Computed values

compound; space group; system; functional; remark; result; experimental value
AsMg2SbZn; No. 156; temperature: 300, bands: hse06, carriers: electrons, doping: 19; AMSET without the carriers' screening of phonons (r2SCAN's bands fitted to HSE06's, with spin-orbit coupling); -; "AMSET-predicted Seebeck coefficient α at 300 K for 10¹⁹ cm⁻³ electron doping -233 μV K⁻¹; maximum n-type power factor at 300 K (AMSET) 21.3 μW/(cm K²); maximum n-type power factor along the best axis at 300 K (AMSET) 21.9 μW/(cm K²); thermoelectric power factor (PF) anisotropy ratio, best/worst axis, with electron doping optimised for the best axis (AMSET, T = 300 K) 1.1; peak dimensionless figure of merit for electron carriers at 300 K with an assumed phonon thermal conductivity κph 0.45"; -
Sc2SnSe4; Cmcm; -; r2SCAN+rVV10 with the gap of HSE06, with independent particles; -; "film extinction coefficient at 365 nm 1.54; index of refraction of the film at 365 nm 3.94"; -
potassium copper vanadium oxide (K2CuV2O7); No. 113; -; HSE06 hybrid DFT; -; calculated Eg (direct) 3.65 eV; -
low cristobalite (O2Si); -; -; r2SCAN meta-GGA; -; "min. optical phonon freq. 48 cm⁻¹; wavenumber span over which the real part of the dielectric function ε1 is negative, within 770 to 1250 cm⁻¹ 139 cm⁻¹"; -
SSc2Si; No. 63; -; r2SCAN meta-GGA; -; ρph(300 K) along the best-conducting direction (r2SCAN, SOC-corrected where applicable) 27.86 micro-ohm cm; -
LiCuIn2Te4; I-42m; element: Cu; r2SCAN+rVV10; -; frequency of the softest of the zone-centre optic and cell-doubling modes from r2SCAN with van der Waals interactions 31 cm⁻¹; -
CuReO4; Cmcm; (010) surface; r2SCAN+U; -; IP 6.16 eV; -
Rb2BrCl5; P21/m; (100) surface; r2SCAN+rVV10; -; surface energy per unit area 0.22 J m-2; -
thulium telluride (TmTe); No. 225; -; r2SCAN+rVV10; -; incompressibility 76 GPa; bulk modulus 46.5 GPa (298 K)
CuAu3Ga2Al2Te8; P-4; -; r2SCAN meta-GGA; -; atomic volume 29.3 Å3/atom; -
silver iridium sulfide (Ag3Ir5S9); No. 157; -; HSE06 hybrid DFT; -; calculated band gap 1.55 eV; -
As4O9Pb3; No. 160; -; HSE06 hybrid DFT; -; calculated band gap 3.60 eV; -
cesium silver gallium sulfide (Cs3Ag2GaS4); No. 14; -; r2SCAN+rVV10; -; atomic volume 32.5 Å3/atom; -
MoP3Si; No. 164; -; rev-vdW-DF2; -; atomic volume 17.9 Å3/atom; -
magnesium vanadium oxide (MgVO2); No. 227; -; r2SCAN+U; -; calculated Eg (direct) 2.35 eV; -
potassium cobalt oxide (K3CoO4); No. 42; -; r2SCAN+U; -; magnetization M 0.00 μ_B/atom; -
indium titanium oxide (In2Ti2O7); No. 227; (211) face; r2SCAN meta-GGA; perhaps lowered by a distortion; surface energy per unit area 1.07 J m-2; -
Ca3Ga2O12Si3 garnet; -; -; r2SCAN meta-GGA; -; "energy released on reaction with ice 0.01 eV per molecule; first-step mass uptake from ice 20.2 %"; -
Ag2InAlTe4; I-4; temperature: 600, bands: hse06, carriers: holes, doping: 19; strained cells' stresses (r2SCAN); -; input longitudinal modulus for the AMSET calculation 65 GPa; -
barium magnesium cadmium arsenide (Ba3MgCd5As6); No. 119; -; HSEsol; -; calculated band gap 0.42 eV; -
LaSb3Te6; R3m; (0001) surface, another cut; r2SCAN+rVV10; -; surface energy per unit area 0.19 J m-2; -
wurtzite CSi; -; temperature: 300, bands: hse06, carriers: holes, doping: 19; perturbation theory (r2SCAN); -; high-frequency dielectric constant used as input to AMSET 6.6; -
lithium thallium chromium fluoride (LiTl2CrF6); No. 225; (100) face; r2SCAN meta-GGA; -; surface energy per unit area 0.34 J m-2; -
CdGeSeTe; No. 156; -; a fit to the RPA's screening (on r2SCAN's bands); -; screening wave vector 1.18 Å⁻¹; -